Calculated properties

Compound, Symmetry, System, Theory, Remark, Result
gas-phase EI fragmentation pathway In(OH)3 + e⁻ → [In(OH)2]⁺ + OH + 2e⁻, -, -, PBE0-D3(BJ)//ωB97X-D3(BJ), not checked against measurements, 0 K thermochemical limit for the reaction 11.06 eV
gaseous HfCl3(NHMe), -, name: trichloro(methylamido)hafnium, ωB97X-D3(BJ), -, zero-point energy correction 1.563 eV
a Si dangling bond (backed by three O) with added H near the interface of SiO2 on Si(110), -, 4.3 Å into the amorphous SiO2 from interface 2, HISS, one site in one model; a lower structure may be missing; the same calculation in HSE06 missed its lab check, "ΔE_pass (molecular H2 reference, EF at Si midgap, negative if exothermic) -1.68 eV"
"splitting of an adsorbed N2 molecule into 2 N adatoms on O-precovered Mo(110), O coverage 10.7 nm⁻²", -, slab area 1.12 × 10⁻¹⁴ cm² per cell, r2SCAN+rVV10//rev-vdW-DF2, "the same calculation in rev-vdW-DF2 missed its lab check on clean surfaces' barriers; the layer rearranges into a higher form than its reference, and a lower one may exist; the layer has a lower arrangement that the search missed; the barrier may be far too high, as the path may not begin at the reactant's lowest pose", activation energy of the reverse reaction from the separately adsorbed products 3.93 eV
amorphous oxide of Ga and Zn in the atomic ratio 2:1, -, "O atom (bonded to 2 Ga and 1 Zn; 2.66 Å from the defect) at an O vacancy (charge +2; the missing O was bonded to 3 Ga; nearest metals Ga at 2.4 Å, Ga at 2.5 Å, Ga at 2.6 Å, Ga at 2.8 Å and Zn at 3.0 Å)", LAK on r2SCAN geometries, "such values missed their lab check; a learned potential made the glass; includes a lasting rearrangement of the glass; the sign means little, as η is near 1", oxygen-17 quadrupolar coupling C_Q -5.11 MHz
ferroelectric orthorhombic hafnium dioxide, -, "Al_Hf-H_i pair, lowest-energy structure taken separately for each charge", r2SCAN meta-GGA, not checked against measurements, "minimum eigenvalue of the elastic dipole tensor P(q = -2), electron chemical potential at the VBM (positive for a defect that expands the host) -3.9 eV; intermediate principal double-force moment of the defect (elastic dipole, positive = expansive), charge -2, Fermi level at the top of the valence band -0.4 eV; largest principal value of the elastic dipole tensor in charge state -2 with the Fermi level at the VBM (positive for lattice expansion) 11.9 eV"
IGZO, P2/m, "H_i-O_i pair, Ga and Zn ordered in rows, charge 0, spin 1/2, about C1 symmetry, nucleus: Zn with 5 O at 1.96 to 2.05 Å, 2.05 Å from the atom with the most spin", HSE06 hybrid DFT, this charge is never the stable one; the isotropic part lacks core polarization, isotropic hyperfine coupling constant of ⁶⁷Zn -19.5 MHz; ⁶⁷Zn dipolar hyperfine coupling T (A∥ = a_iso + 2T) 0.96 MHz
gaseous VMe4, -, name: tetramethylvanadium, binary-encounter-Bethe (BEB) theory on Hartree-Fock orbitals with an ωB97M-V threshold, not checked against measurements; Hartree-Fock's electronic state may differ from DFT's, total cross section for ionization by electron impact at 50 eV 15.0 Å²; total cross section for ionization by electron impact at 70 eV 15.8 Å²; total cross section for ionization by electron impact at 100 eV 15.4 Å²; total cross section for ionization by electron impact at 200 eV 12.3 Å²; total cross section for ionization by electron impact at 500 eV 7.24 Å²; total cross section for ionization by electron impact at 1000 eV 4.40 Å²